{"formula": "Ag₃Cu₂", "sg": "R3̄m, #166", "case": "neutral Ag vacancy defect (next to 9 Ag and 3 Cu), 35-atom cell, Ag-rich growth conditions", "xc": "LDA", "remark": "doubtful: it includes the strain energy of another functional's geometry", "formation energy [eV]": 1.6}
{"formula": "VPd14Ga", "sg": "P4/mmm", "case": "neutral Pd vacancy (site 3 of 5), 32-atom cell, from the pure elements", "xc": "MACE-MPA-0 (machine-learned potential)", "formation energy [eV]": 1.4}
{"formula": "In₂N₄ScY", "sg": "P2/m, #10", "case": "neutral In vacancy defect (site 1 of 2), 32-atom supercell, referenced to the pure elements", "xc": "rev-vdW-DF2", "remark": "doubtful: it includes the strain energy of another functional's geometry", "formation energy [eV]": 5.1}
{"formula": "VNbW2O10", "sg": "P4mm", "case": "neutral O vacancy (next to 1 Nb), 28-atom cell, from the pure elements", "xc": "TM", "remark": "doubtful: it includes the strain energy of another functional's geometry", "formation energy [eV]": 6.1}
{"formula": "Al₃Ca₃Ge₂Zn", "sg": "P6̄2m, #189", "case": "neutral Ca vacancy defect, 27-atom supercell, referenced to the pure elements", "xc": "OFR2", "remark": "doubtful: it includes the strain energy of another functional's geometry", "formation energy [eV]": 2.5}
{"formula": "Ge₄Si₃Sn", "sg": "Fmm2, #42", "case": "neutral Sn vacancy defect, 32-atom supercell, referenced to the pure elements", "xc": "LDA", "formation energy [eV]": 2.6}
{"formula": "W3MoRu12", "sg": "Pmm2", "case": "neutral W-on-Ru antisite (site 2 of 8), 32-atom cell, from the pure elements", "xc": "r2SCAN+SOC", "remark": "doubtful: it includes the strain energy of another functional's geometry", "formation energy [eV]": 0.6}
{"formula": "HfZrMoN3", "sg": "P-6m2", "case": "neutral N vacancy (next to 3 Hf and 3 Zr), 48-atom cell, from the pure elements", "xc": "PET-OMat-S (machine-learned potential)", "formation energy [eV]": 3.3}
{"formula": "Co₂CrTi", "sg": "P4/mmm, #123", "case": "neutral Co-on-Ti antisite, 32-atom supercell, referenced to the pure elements", "xc": "r²SCAN", "remark": "doubtful", "formation energy [eV]": 1.4}
{"formula": "B₂Cr₃", "sg": "P4/mbm, #127", "case": "neutral H interstitial, 30-atom cell, B-rich growth conditions", "xc": "r2SCAN+rVV10", "remark": "doubtful: it includes the strain energy of another functional's geometry", "formation energy [eV]": 0.7}
{"formula": "Al₆BaPt₄", "sg": "P6̄m2, #187", "case": "neutral Al-on-Pt antisite (9-fold site), 33-atom supercell, referenced to the pure elements", "xc": "MS1", "remark": "doubtful: it includes the strain energy of another functional's geometry", "formation energy [eV]": 3.2}
{"formula": "F₆LiTc", "sg": "Fm3̄m, #225", "case": "neutral Li vacancy defect, 32-atom supercell, referenced to the pure elements", "xc": "r²SCAN", "remark": "doubtful", "formation energy [eV]": 4.6}